Formula  Symmetry  System  observed  Functional  Result
V₆NiBe intermetallic  Pm3̄  -  -  r2SCAN  rigidity modulus 89 GPa; Young's modulus (Y) 231 GPa
Ba₄CrHfMo₂O₁₂  R3̄m  j: 0.3, double counting: following, bands: r2scan, kelvin: 600  -  r²SCAN+DMFT at 600 K with J = 0.3 eV  relative resistivity variation (assumed scattering rate 1/τ → 0.1/τ) 37 %; paramagnetic DMFT electronic thermal conductivity at 600 K 3.9 W/m·K
KTlSe (potassium thallium selenide)  Pnma  -  -  DD-r²SCANH with spin-orbit coupling  minimum direct energy gap less the fundamental gap with the dielectric-dependent hybrid DD-r²SCANH 0.08 eV
tetragonal palladium monosulfide  -  -  formation enthalpy = -75 kJ/mol  r2SCAN  formation energy per atom -0.47 eV atom⁻¹
Al3SbTe3  Pmm2  (120) surface, another cut  -  r²SCAN+rVV10  surface energy 0.56 J m-2
HfNb₇Mo₄ intermetallic  P3̄m1  -  -  r2SCAN  electrical resistivity of a square nanowire 8 nm wide at 300 K (r2SCAN) 31.1 μΩ·cm
La₁₂Cu₆O₂₅ (lanthanum copper oxide)  C2  -  -  r²SCAN+U  density 7.07 g/cm3; ΔE vs. competing phases 43 meV per atom
PtTiO4  Cmmm  -  -  r²SCANh  V/N 10.6 A^3/atom
Li5CuO3  Imm2  -  -  r²SCAN+U  formation energy per atom -1.71 eV atom⁻¹
Cu2O  C2/m  -  Cu2O (Pn-3m): density = 6.14 g/cm³ (298 K)  r²SCAN+U  density 6.26 g/cm3; ΔE vs. competing phases 49 meV per atom
ZnCoAlO4  Imma  -  -  r2SCAN  density 5.45 g/cm3; ΔE vs. competing phases 0 meV per atom; cohesion energy 5.22 eV atom⁻¹
MgBeS₂ (magnesium beryllium sulfide)  I4̄2d  temperature: 300  -  HSE06  lattice contribution to the thermal conductivity at 300 K, maximum over all directions (Boltzmann transport, HSE06) 26.06 W/m·K; Tr(κ_L)/3 of the isotope-pure crystal at 300 K from the phonon Boltzmann equation with HSE06 25.51 W/m·K; fractional four-phonon scattering rate Γ_4/Γ_tot of heat-carrying phonons at 300 K from the HSE06 Boltzmann transport equation (BTE) 5.7 %; HSE06 BTE mean free path Λ_50 at 50% thermal conductivity accumulation at 300 K 102.0 nm; phonon thermal conductivity along a at 300 K from the BTE with HSE06 force constants 26.06 W/m·K; lattice thermal conductivity κ_b at 300 K from HSE06 BTE calculations 26.06 W/m·K
LiAlW2N4  Pnnm  carriers: holes  -  HSE06 with spin-orbit coupling where it matters, at 300 K  m*_DOS,h (HSE06) 0.44 m_e
ScAsSe2S  P21/m  -  -  r²SCAN+rVV10  magnetic moment 0.00 μB per atom
SrBrF₅  P2₁/m  -  -  PBE0, of the electrons alone, at long wavelengths  double refraction 0.166; refractive index 1.441
LiHf₂S₄ (lithium hafnium sulfide)  Fd3̄m  -  -  r²SCAN+rVV10  spin polarization of the current (negative for minority spin) 0.00 %; rms group velocity of electrons at the Fermi energy 3.58 10⁵ m/s; minimum plasma energy ħω_p over all directions 2.89 eV; electron mean free path–resistivity product λρ_0 22.8 10⁻¹⁶ Ω m²; resistivity × electron MFP, best axis 22.8 10⁻¹⁶ Ω m²; ρλ along the worst axis 22.8 10⁻¹⁶ Ω m²
Ta₃B₂ (tantalum boride)  Cmmm  -  -  r2SCAN  V/N 12.7 A^3/atom
AgZn7Al4  P-3m1  -  -  r2SCAN  magnetic moment 0.00 μB per atom
titanium(IV) oxide (TiO₂)  R3  -  -  r²SCANh  magnetic moment 0.00 μB per atom
TiNb₂Mo intermetallic  F4̄3m  spin-orbit: if heavy  -  r²SCAN with the coupling to phonons  Sommerfeld constant from r2SCAN with any spin-orbit coupling correction included 35.24 mJ/(mol K²)
Pd₂CuSn intermetallic  P4/mmm  (212) slab  -  r2SCAN  workfunction 4.56 eV
Mg2NTe  P63/mmc  (0001) surface  -  r2SCAN  surface energy 0.07 J m-2
Ac4AsS3  I4/mmm  -  -  r2SCAN  lowest principal value of ρ_e-ph at 300 K from the r2SCAN functional 18.83 μΩ·cm; r2SCAN electrical resistivity anisotropy ratio (max/min) 1.07; r2SCAN electron-phonon resistivity at 77 K in the Ziman approximation 3.63 μΩ·cm; r2SCAN relative temperature coefficient of the electron-phonon resistivity, d(ln ρ)/dT, at 300 K 0.352 % per K; electron transport lifetime τ_tr at 300 K (Drude model, r2SCAN) 10.1 fs; ħω_p (r²SCAN) 5.02 eV
Rb₂Cu₂TiSe₄ (rubidium copper titanium selenide)  P4₂/mcm  -  -  TASK  calculated E_gap 1.97 eV